Computed values

compound  symmetry  functional  remark  highest phonon wavenumber at q = 0 (without LO–TO splitting) [cm-1]
TaCoCuAl  Pmm2  PET-OMat-S (machine-learned potential)  without LO-TO splitting  340